DFT results

* the gas-phase dissociative ionization e⁻ + CMe2 → CMe + CH3⁺ + 2 e⁻: ωB97M-V//ωB97X-D3(BJ) (remark: not checked against measurements; a ground state's spin is unsure) reaction threshold energy from thermochemistry at 0 K 13.31 eV
* polar orthorhombic (space group No. 29) Hf0.5Zr0.5O2 co-substituted with Al (6.25% of cation sites) and Si (3.12% of cation sites) plus compensating O-site vacancies (1.56% of O sites), zero stress, single Zr15Hf14Al2SiO63 SQS, homogeneous polarization switching via Pbcm, O ions crossing the cation planes: r2SCAN meta-GGA (remark: not checked against measurements; the polar phase is strongly distorted) ΔEsw (switching barrier) 165.2 meV per formula unit, energy difference between the reversed and initial states at fixed dopant positions 7.9 meV per formula unit, spontaneous polarization Ps (half the switched charge along c) 83.3 μC/cm²